With DFT (PBEsol), we obtain for SO<sub>2</sub> (Ama2, orthorhombic) a computed smallest direct gap of 4.673 eV.
With PBEsol+DMFT, we obtain for La2Co3Ni (R-3m) a computed band gap of 0.00 eV.
Calculations on Mg<sub>8</sub>BaAs<sub>6</sub> (R-3, rhombohedral) with DFT (PBEsol) yield a bulk modulus of 50 GPa.
Calculations on Mg<sub>2</sub>CaP<sub>2</sub>O<sub>8</sub> (P-3, trigonal) with optB88-vdW yield a volume of 13.5 Å³/atom.